crystal  system  method  result
rearranged form of bare monoclinic HfO2(001), then modified (O replaced by 2 F: 0.9 per nm²)  recoil ejection of Hf from the surface, kick along the outward normal to the Hf atom, which has 5 Hf-O and 1 Hf-F bonds to the surface and lies 1.20 Å below the highest atom, 1.06 nm² cell at 0 K, one trajectory after a recoil of 18.36 eV, the departing fragment being the kicked atoms with any ligands that hung on them, less any that have broken away  r2SCAN molecular dynamics  E⊥ of the departing fragment at 13.32 fs 16.33 eV; E⊥ of the departing fragment at 24.37 fs 13.86 eV; E⊥ of the departing fragment at 38.99 fs 11.02 eV; E⊥ of the departing fragment at 52.48 fs 9.39 eV; E⊥ of the departing fragment at 70.02 fs 7.23 eV; E⊥ of the departing fragment at 89.62 fs 4.46 eV
β-Si3N4(0001) slab carrying 6.0 NH2 and 6.0 NH per square nanometer  recoil ejection of N from the surface, kick along the outward normal to the N atom, which has 3 N-Si bonds to the surface and lies 2.10 Å below the highest atom, 1.50 nm² cell at 0 K, one trajectory after a recoil of 13.11 eV, the departing fragment being the kicked atoms with any ligands that hung on them, less any that have broken away  r2SCAN molecular dynamics  E⊥ of the departing fragment at 4.08 fs 11.68 eV; E⊥ of the departing fragment at 8.67 fs 7.60 eV; E⊥ of the departing fragment at 13.68 fs 3.72 eV; E⊥ of the departing fragment at 23.83 fs 1.16 eV; E⊥ of the departing fragment at 38.83 fs 0.51 eV; E⊥ of the departing fragment at 67.33 fs 0.07 eV